With r²SCAN, we obtain for CoNiBe2 in R-3m, no. 166 (remark: the magnetic order is undecided) a magnetization M of 0.00 Bohr magnetons per atom. Calculations on TcGaSi in P4/nmm, no. 129 with r²SCAN yield a magnetization M of 0.00 Bohr magnetons per atom.